First-principles data

With RPBE, we obtain for the exchange of a solute Nb atom with a neighboring W vacancy in wolfram in Im-3m (2.74 Å jump with fractional vector 0.5, 0.5, 0.5) (remark: not checked against measurements) an energy barrier of 1.40 eV.
Calculations on the jump of one host Ca atom into a neighboring Ca vacancy in CaSi in Cmcm (3.83 Å jump with fractional vector -0.5, -0.22, -0.5) with RPBE (remark: not checked against measurements) yield an energy barrier of 1.15 eV.
Calculations on the exchange of a solute Ge atom with a neighboring Nb vacancy in columbium in Im-3m (2.86 Å jump with fractional vector 0.5, 0.5, 0.5) with GGA-PBEsol (remark: not checked against measurements) yield an energy barrier of 0.65 eV.
With GGA-PBEsol, we obtain for the exchange of a solute Pd atom with a neighboring Au vacancy in gold in Fm-3m (2.92 Å jump with fractional vector 0, 0.5, 0.5) (remark: not checked against measurements) an energy barrier of 1.01 eV.
Calculations on the vacancy-mediated Si self-diffusion jump in palladium monosilicide in Pnma (3.45 Å jump with fractional vector 0, -1, 0) with RPBE (remark: not checked against measurements; the jump passes through an intermediate minimum) yield an energy barrier of 0.82 eV.
With GGA-PBEsol, we obtain for the vacancy-mediated Rh self-diffusion jump in elemental rhodium in Fm-3m (2.69 Å jump with fractional vector 0, 0.5, 0.5) (remark: not checked against measurements) an energy barrier of 1.96 eV.
Calculations on the vacancy-mediated Si self-diffusion jump in nickel monosilicide in Pnma (2.64 Å jump with fractional vector -0.36, -0.5, -0.17) with r²SCAN (remark: not checked against measurements) yield an energy barrier of 0.99 eV.
With RPBE, we obtain for the jump of one host Si atom into a neighboring Si vacancy in Hf2Si in I4/mcm (2.59 Å jump with fractional vector 0, 0, -0.5) (remark: not checked against measurements) an energy barrier of 1.54 eV.
Calculations on the exchange of a solute Cu atom with a neighboring Mo vacancy in molybdenum in Im-3m (2.73 Å jump with fractional vector 0.5, 0.5, 0.5) with RPBE (remark: not checked against measurements) yield an energy barrier of 0.49 eV.
Calculations on the exchange of a solute W atom with a neighboring Ru vacancy in elemental ruthenium in P63/mmc (2.64 Å jump with fractional vector 0.33, 0.67, 0.5) with RPBE (remark: not checked against measurements) yield an energy barrier of 1.72 eV.
With RPBE, we obtain for the vacancy-mediated Zr self-diffusion jump in zirconium monosilicide in Cmcm (3.44 Å jump with fractional vector 0, 0.29, -0.5) (remark: not checked against measurements) an energy barrier of 4.51 eV.
Calculations on the exchange of a solute Pd atom with a neighboring Ta vacancy in elemental tantalum in Im-3m (2.86 Å jump with fractional vector 0.5, 0.5, 0.5) with GGA-PBEsol (remark: not checked against measurements) yield an energy barrier of 1.13 eV.
Calculations on the vacancy-mediated Al self-diffusion jump in Al-La compound Al2La in Fd-3m (2.88 Å jump with fractional vector 0, 0.25, 0.25) with r²SCAN (remark: not checked against measurements) yield an energy barrier of 0.93 eV.
With r²SCAN, we obtain for the exchange of a solute Rh atom with a neighboring Cu vacancy in copper in Fm-3m (2.53 Å jump with fractional vector 0, 0.5, 0.5) (remark: not checked against measurements) an energy barrier of 1.11 eV.
Calculations on the exchange of a solute Fe atom with a neighboring Al vacancy in aluminium in Fm-3m (2.83 Å jump with fractional vector 0, 0.5, 0.5) with GGA-PBEsol (remark: not checked against measurements) yield an energy barrier of 1.31 eV.
Calculations on the jump of one host Ir atom into a neighboring Ir vacancy in IrSi in Pnma (3.04 Å jump with fractional vector 0, -0.5, -0.41) with GGA-PBEsol (remark: not checked against measurements; the crystal distorts easily, so it may depend on the cell; may depend on the cell's size) yield an energy barrier of 2.28 eV.